compound; functional; result
TaN(10-10) [P-62m]/hexagonal BeO(10-10); r²SCAN+rVV10; "closest atomic contact across the interface 2.20 Å; interface dipole potential 0.80 eV"
Pmmn CuTe(001) on I-42d SiO2(110); r²SCAN+rVV10; "closest atomic contact across the interface 3.24 Å; interface dipole potential 0.08 eV"
I41md NbP(001) on I41/amd Mg2NF(001); r²SCAN+rVV10; "closest atomic contact across the interface 2.75 Å; interface dipole potential 0.76 eV"
hexagonal Hf(10-11)/trigonal GeO2(10-10); r²SCAN+rVV10; "closest atomic contact across the interface 1.98 Å; interface dipole potential -0.96 eV"
β-W(111)/rhombohedral KTbS2(0001); r²SCAN+rVV10; "closest atomic contact across the interface 3.42 Å; interface dipole potential 2.49 eV"
tetragonal Sr2TiO4(001)/SiC(100) [F-43m]; r²SCAN+rVV10; closest atomic contact across the interface 1.61 Å
rhombohedral Ni3S2(10-11)/hexagonal CaAgP(10-10); r²SCAN+rVV10; "closest atomic contact across the interface 2.24 Å; interface dipole potential 1.21 eV"
TaN(10-10) [P-62m]/orthorhombic AlInN2(100) [wurtzite (11-20)]; r²SCAN+rVV10; "closest atomic contact across the interface 2.20 Å; interface dipole potential 0.80 eV"